First-principles data

Calculations on an N atom (in a molecule with no bond to the surface; bonded to 3 C; one of 2 alike) of intact adsorbed 1,3-dimethylimidazol-2-ylidene on Si(100)-(2×1), with one OH and one H on each dimer, and every OH on the same side of the row (coverage 0.85 per nm²) with HSE06 ΔSCF on r²SCAN+rVV10 geometries (remark: the surface is metastable, as it has a lower form; at best metastable, as a reacted form is lower; less sure, as electrons probably drifted into a level that the hole pulls down) yield a N 1s core ionization energy (relative to the vacuum level of the surface with no adsorbate, calibrated using one experimental peak) of 406.10 eV.